Computed values

reaction RuCp2(g) + 5/2 AlH(CH3)2(g) → RuAl(s) + 3/2 Al(CH3)3(g) + 7/2 CH3CCH(g) / rev-vdW-DF2 (remark: this method missed its lab check, putting depositions too far uphill) / ΔE_rxn (electronic): 2.26 eV / free energy change of the reaction at 200 °C, 1 bar of each gas: 0.86 eV / free energy change of the reaction at 300 °C, 1 bar of each gas: 0.56 eV / free energy change of the reaction at 400 °C, 1 bar of each gas: 0.25 eV
reaction Co(acac)2(g) + Si2H6(g) → CoSi2(s) + 2 CH3CCH(g) + 2 HCHO(g) + 2 CO(g) + 4 H2(g), acac: acetylacetonate / rev-vdW-DF2 (remark: this method missed its lab check, putting depositions too far uphill) / ΔE_rxn (electronic): 6.56 eV / free energy change of the reaction at 200 °C, 1 bar of each gas: 0.24 eV / free energy change of the reaction at 300 °C, 1 bar of each gas: -0.90 eV / free energy change of the reaction at 400 °C, 1 bar of each gas: -2.04 eV
reaction 3 MoO2Br2(g) + 4 N2H4(g) → Mo(s) + 2 MoOBr3(g) + 4 H2(g) + 4 N2(g) + 4 H2O(g) / rev-vdW-DF2 (remark: this method missed its lab check, putting depositions too far uphill) / ΔE_rxn (electronic): -0.32 eV / free energy change of the reaction at 200 °C, 1 bar of each gas: -6.16 eV / free energy change of the reaction at 300 °C, 1 bar of each gas: -7.13 eV / free energy change of the reaction at 400 °C, 1 bar of each gas: -8.11 eV
reaction Ni(dmap)2(g) + AlH3(N(CH3)3)(g) → NiAl(s) + 2 CH3N(CH3)CH2C(CH3)O(g) + N(CH3)3(g) + 5/2 H2(g), dmap: 1-dimethylamino-2-propoxide / rev-vdW-DF2 (remark: this method missed its lab check, putting depositions too far uphill) / ΔE_rxn (electronic): -0.27 eV / free energy change of the reaction at 200 °C, 1 bar of each gas: -3.40 eV / free energy change of the reaction at 300 °C, 1 bar of each gas: -3.97 eV / free energy change of the reaction at 400 °C, 1 bar of each gas: -4.55 eV